Calculated properties

At the PET-OMat-S+D3(BJ) (machine-learned potential) level, Cu2GaAlTe4 (I-4) shows an elastic constant C44 of 32.50 GPa, a Poisson's ratio (Hill average) of 0.317, a longitudinal speed of sound in a polycrystal of 3.931 km/s, a transverse speed of sound in a polycrystal of 2.034 km/s and an elastic Debye temperature of 226.3 K.